Zn2Cd3Sn3O8 in P4mm | optB88-vdW | density of states within about 0.4 eV of the Fermi level 0.196 states/eV per atom
Ti4Pt3PdSi8 in Pm | GGA-PBE | density of states within about 0.4 eV of the Fermi level 0.572 states/eV per atom
V2InO4 in Fd-3m, keeping the V2AlO4 lattice | DFT-LDA | density of states within about 0.4 eV of the Fermi level 0.672 states/eV per atom | spin polarisation near the Fermi level 21.08 % | largest spin moment on one atom 0.691 μB
NiAs-type TiS | DFT-LDA | density of states within about 0.4 eV of the Fermi level 0.569 states/eV per atom
InAg3O2 in Cmme, at 8 GPa | GGA-PBEsol | density of states within about 0.4 eV of the Fermi level 0.210 states/eV per atom
Al6NP3Sb2 in P3m1 | r²SCAN | density of states within about 0.4 eV of the Fermi level 0.075 states/eV per atom
ordered W0.5Mo0.5Te2 in Pm, +2% equibiaxial strain in (001) | DFT-LDA | density of states within about 0.4 eV of the Fermi level 0.360 states/eV per atom
W2GeSiO8 in P3m1, keeping the Hf2GeSiO8 lattice | GGA-PBE (remark: doubtful) | density of states within about 0.4 eV of the Fermi level 0.323 states/eV per atom
VNbS4 in Pmma | GGA-PBE | density of states within about 0.4 eV of the Fermi level 0.575 states/eV per atom | shear modulus (Hill average) 16.51 GPa | Young's modulus (Hill average) 42.29 GPa
Hf3Al3C5 in P63/mmc | BLYP | density of states within about 0.4 eV of the Fermi level 0.082 states/eV per atom
CoWP in Pnma, ε_[010] = +3%, uniaxial | PW91 | density of states within about 0.4 eV of the Fermi level 0.598 states/eV per atom | energy relative to the unstrained cell 7.701 meV/atom | uniaxial stress, positive in tension 7.079 GPa
LaOs4P12 in Im-3, on the lattice of LaOs4As12 | AM05 | density of states within about 0.4 eV of the Fermi level 0.319 states/eV per atom
FeNi4S8 in R-3m | GGA-PBE (remark: doubtful) | density of states within about 0.4 eV of the Fermi level 0.542 states/eV per atom | spin polarisation near the Fermi level -28.25 % | largest spin moment on one atom 2.991 μB
ordered As2Se0.5S0.5 in P-3m1 | DFT-LDA | density of states within about 0.4 eV of the Fermi level 0.384 states/eV per atom
L12 ZnPt3 in Pm-3m | AM05 | density of states within about 0.4 eV of the Fermi level 0.755 states/eV per atom
Ti2CN in R-3m | LAK | density of states within about 0.4 eV of the Fermi level 0.302 states/eV per atom
Ag2Ni3SbO8 in R-3m, at 12 GPa | GGA-PBEsol | density of states within about 0.4 eV of the Fermi level 0.419 states/eV per atom | spin polarisation near the Fermi level 70.11 % | largest spin moment on one atom 0.747 μB
Ru2PS2Br in P21, +0.75% biaxial strain in the (001) plane | GGA-PBEsol (remark: doubtful: the average over energy may be far from the value at the Fermi level itself, and can even change the other way) | density of states within about 0.4 eV of the Fermi level 0.215 states/eV per atom
ordered Zr0.5Ti0.5Si2 in C2/m, +1% equibiaxial strain in (010) | GGA-PBEsol | density of states within about 0.4 eV of the Fermi level 0.290 states/eV per atom | energy relative to the unstrained cell 2.351 meV/atom | mean in-plane stress, positive in tension 2.444 GPa
Ta5AlC6 in Pmmm | rev-vdW-DF2 | density of states within about 0.4 eV of the Fermi level 0.279 states/eV per atom
NiCu3Al8 in C2 | GGA-PBEsol | density of states within about 0.4 eV of the Fermi level 0.370 states/eV per atom
ordered Al0.5In0.5As in P3m1 | GGA-PBEsol | density of states within about 0.4 eV of the Fermi level 0.221 states/eV per atom
MgCdW2O6 in Pmn2_1 | SCAN | density of states within about 0.4 eV of the Fermi level 0.342 states/eV per atom
AuInSnO4 in Pmc21 | r²SCAN (remark: doubtful) | density of states within about 0.4 eV of the Fermi level 0.044 states/eV per atom